Calculated properties

## Mg3RhPt2 [P4/mmm, #123]
DFT (r2SCAN) results
ε_2^inter(3 eV): 8.5
ε_2^inter(5 eV): 4.9

## La3N2 [R-3m]
r²SCAN+rVV10 results
mean La Bader volume: 26.5 Å³
mean N Bader volume: 15.4 Å³

## Y2Rh5AgB2 [P4/mbm, #127]
DFT (r2SCAN) results
ε_2^inter(0.5 eV): 38
ε_2^inter(0.75 eV): 35
ε_2^inter(1 eV): 19
ε_2^inter(1.25 eV): 21
ε_2^inter(1.5 eV): 35
ε_2^inter(2 eV): 20

## Ni2SbAs [Pbcm]
DFT (r2SCAN) results
minimum nickel–arsenic bond distance d_min: 2.42 Å
minimum nickel–antimony bond distance d_min: 2.56 Å

## LaScSb [I4/mmm, #139]
r²SCAN+rVV10 results
volumetric mass density: 5.91 g cm⁻³

## Zr2Co3Ni [R-3m]
DFT (r2SCAN) results
magnetic moment per atom: 0.55 μB/atom

## BaAu2Te2S6 [P-1, #2]
r²SCAN+rVV10 results
electron effective mass at 20° from [1−10]: 0.95 m_e
electron effective mass at 17° from [111]: 1.8 m_e
electron effective mass at 14° from [110]: 2.9 m_e

## Ta3V3Ir2 [R32, #155]
DFT (r2SCAN) results
partial DOS of Ta 5d states at E_F per eV and Ta atom: 0.27
partial DOS of V 3d states at E_F per eV and V atom: 0.63
partial DOS of Ir 5d states at E_F per eV and Ir atom: 0.20